Sr2PtNiO6 (R-3) | OFR2 (remark: doubtful: the gap is so narrow that the bands may be crossed or inverted) | computed min. direct gap 0.229 eV
borazine (BNH2) | HSE06+D3(BJ) | computed min. direct gap 6.749 eV | directionally averaged hole effective mass (harmonic mean) 4.575 mₑ